First-principles data

crystal & case & method & remark & result \\
\hline
the aqueous cleavage of the Si-Si bond of SiH2(NH2)-SiH3 (a cluster model of silicon-rich nitride) by water & 3 further explicit waters, in pure water, an alternative to the lowest path found, associative path & DLPNO-CCSD(T)/CBS//B3LYP-D4 plus ωB97M-V/SMD solvation & this method missed its lab check & activation free energy at 25 °C (largest rise from the reactants or any earlier minimum) 84.5 kJ mol⁻¹ \\
bond-cleaving attack of HF, accompanied by HCl, on the Si–N bond of the Si3N4 cluster model Si(NH₂)₂(OH)-NH₂ in water & associative route in 1 M pre-associated etchant with 3 extra explicit solvent waters & ωB97M-V/SMD//B3LYP-D4 & this method missed its lab check; ωB97M-V's Si-N barriers are far below those from measured etch rates & activation free energy at 25 °C (largest rise from the reactants or any earlier minimum) 36.2 kJ mol⁻¹; log10 of the pseudo-first-order Eyring rate constant per bond in s⁻¹ at 25 °C and 1 mol/L preassociated etchant 6.4 \\
Sn–O bond cleavage in Sn(OH)₃-OSn(OH)₃ (a cluster model of SnO₂) by H₃PO₄ in aqueous solution & +2 explicit H₂O, c(etchant) = 1 mol/L, metal first coordinates the entering group, alternative to the most favorable path found & PBE0-D3(BJ)/SMD//B3LYP-D4 & this method missed its lab check; the metal has fewer neighbors than in many solids, so may react far more easily than its film; the metal may hold too few waters; ωB97M-V's barriers on metals are below measured ones; forms with a further bridge, which can be much lower, were left out & activation free energy at 25 °C (largest rise from the reactants or any earlier minimum) 50.1 kJ mol⁻¹ \\
Ti–O bond cleavage by H₃PO₄ in the titanium silicate cluster model Ti(OSiH₃)₂(OH)-OSiH₃ in aqueous solution & +3 explicit H₂O, c(etchant) = 1 mol/L, metal first coordinates the entering group, alternative to the most favorable path found & PBE0-D3(BJ)/SMD//B3LYP-D4 & this method missed its lab check; rough, as a constrained structure stands in for a saddle; the metal has fewer neighbors than in many solids, so may react far more easily than its film; the metal may hold too few waters; ωB97M-V's barriers on metals are below measured ones; forms with a further bridge, which can be much lower, were left out & activation free energy at 25 °C (largest rise from the reactants or any earlier minimum) 36.8 kJ mol⁻¹ \\
oxidation of the Si-C linkage of Si(OH)F₂-CH₂SiH₃ (a SiC or SiCO cluster model) by H₂O₂ in aqueous solution & explicit solvation by 3 extra waters, 1 molar etchant, oxidation in more than one elementary step & ωB97M-V/C-PCM//B3LYP-D4 & this method missed its lab check; probably too high, as this functional overestimates saddles with a long O-O bond & activation free energy at 25 °C (largest rise from the reactants or any earlier minimum) 134.2 kJ mol⁻¹; lg(k/s⁻¹) per bond from Eyring theory at 25 °C and c(etchant) = 1 mol/L -10.7 \\
aqueous oxidation of the Si(OH)₂-Si back bond at an edge site of an H-capped Si10 cluster modelling silicon (100), by H₂O₂ with F⁻ & extra explicit H2O: 3, etchant: 1 M and preassociated, oxidation: multistep & r2SCAN-D4/SMD//B3LYP-D4 & this method missed its lab check & activation free energy at 25 °C (largest rise from the reactants or any earlier minimum) 40.6 kJ mol⁻¹; log10 of the pseudo-first-order Eyring rate constant per bond in s⁻¹ at 25 °C and 1 mol/L preassociated etchant 5.7 \\
the aqueous cleavage of the Si-N bond of Si(NHSiH3)F2-NHSiH3 (a cluster model of silicon nitride) by F⁻ with NH4⁺ & 3 further explicit waters, etchant at 1 mol/L, its parts already together, associative path & PBE0-D3(BJ)/SMD//B3LYP-D4 & this method missed its lab check; a lower path may exist; ωB97M-V's Si-N barriers are far below those from measured etch rates & activation free energy at 25 °C (largest rise from the reactants or any earlier minimum) 55.9 kJ mol⁻¹; log10 of the pseudo-first-order Eyring rate constant per bond in s⁻¹ at 25 °C and 1 mol/L preassociated etchant 3.0 \\
the aqueous oxidation of the Ge-H bond of GeH(SiH3)2-H (a cluster model of SiGe) by HO2⁻ & 3 further explicit waters, etchant at 1 mol/L, one-step oxidation & PBE0-D3(BJ)/SMD//B3LYP-D4 & this method missed its lab check; ωB97M-V's barriers for Ge and SiGe are far above those from measured etch rates & activation free energy at 25 °C (largest rise from the reactants or any earlier minimum) 108.5 kJ mol⁻¹; lg(k/s⁻¹) per bond from Eyring theory at 25 °C and c(etchant) = 1 mol/L -6.2 \\